Simulation summary

Formula & Space group & Functional & Remark & Result & measured \\
\hline
Mn2F5 & Pc & r2SCAN+U & - & volume 17.4 Å³/atom & - \\
UYB$_8$ & #65 & r2SCAN & - & energy of formation -0.60 eV/atom & - \\
lithium tungstate-IV & #15 & PBEsol & - & net moment 0.00 μB/atom & - \\
Zn$_2$MgSc$_2$ & #127 & PBE & - & density 4.08 g/cm³; energy above competing phases 17 meV/atom; cohesive energy 2.68 eV/atom; states at Fermi level 0.70 per eV per atom & - \\
N$_2$H$_4$Se$_4$Br$_4$ & #2 & r2SCAN & - & density 3.42 g/cm³; energy above competing phases 174 meV/atom; cohesive energy 2.57 eV/atom & - \\
DyMn$_6$Ge$_6$ & P6/mmm, no. 191 & r2SCAN & 4f moments left out & net moment 0.00 μB/atom & - \\
AlGaLa$_2$O$_6$ & #12 & r2SCAN & - & volume 11.3 Å³/atom & - \\
Rb2SiTeO6 & P-31c & HSE06 & - & computed least direct gap 5.09 eV & - \\
AgCsSiCl$_6$ & #2 & r2SCAN & - & energy of formation -1.44 eV/atom & - \\
Ba2CrRuO6 & R-3m & r2SCAN & - & energy above competing phases 12 meV/atom; cohesive energy 5.49 eV/atom & - \\
TaSe2 & C2/m & PBE & - & density 7.31 g/cm³; energy above competing phases 48 meV/atom; cohesive energy 5.23 eV/atom & TaSe2 (2H, P63/mmc): density 8.669 g/cm³ \\
GaInTl$_2$Se$_4$ & #121 & HSE06 & - & computed band gap 1.04 eV & - \\
Mn$_3$Nb$_3$Ge$_2$As & #189 & PBE & - & largest atomic moment 2.31 μB; size of the spin polarisation at Fermi level 8 % & - \\
NaYMn2O6 & R32 & r2SCAN & - & largest altermagnetic splitting 0.18 eV; mean altermagnetic splitting 0.036 eV; lead of the best altermagnetic order over the best other 4.7 meV per magnetic atom & - \\
Cd$_3$Li$_2$NaP$_3$ & #119 & r2SCAN & - & computed least direct gap 0.87 eV & - \\
barium calcium carbonate & #146 & HSE06 & - & computed least direct gap 6.61 eV; density 3.48 g/cm³ & BaCa(CO3)2 (alstonite): density 3.67 g/cm³ (calculated from X-ray cell) \\